* IrAl3 [P63/mmc], Na3As-type structure: r²SCAN Al Bader charge (4 Ir, 7 Al coordination) 1.88 e, QTAIM atomic charge of Ir surrounded by 11 Al -5.72 e, Al Bader charge (3 Ir, 6 Al coordination) 1.95 e
* α-Al₂O₃ [R3̄c, #167], vacancy-calcium pair (v_O–Ca_Al), charge -1, atom: Al with 5 O at 1.85 to 2.02 Å, 1.8 Å from the defect: r²SCAN (remark: the vacancy's electrons may be shared out unevenly) QTAIM atomic charge of Al in the ground state 1.38 e, Bader charge difference Δq of Al (defective minus pristine crystal) -1.13 e
* ZrSiO₄ [I4₁/amd, #141], phosphorus-aluminum pair (P_Si–Al_Si), charge 0, atom: Al with 4 O at 1.72 to 1.73 Å, part of the defect: r²SCAN QTAIM atomic charge of Al in the ground state 2.46 e
* B3 AlAs, hydrogen-tellurium pair (Hᵢ–Te_As), charge 0: r²SCAN Bader charge on a single Al atom at 0.7 Å from the defect centre 2.04 e, average net Bader charge of 3 arsenic atoms at a distance of 2.5 Å from the defect centre -2.00 e, average net Bader charge of 3 aluminum atoms at a distance of 3.9 Å from the defect centre 2.01 e, average net Bader charge of 3 aluminum atoms at a distance of 4.2 Å from the defect centre 1.98 e, average net Bader charge of 3 arsenic atoms at a distance of 4.7 Å from the defect centre -1.98 e, Bader charge on a single As atom at 4.8 Å from the defect centre -1.99 e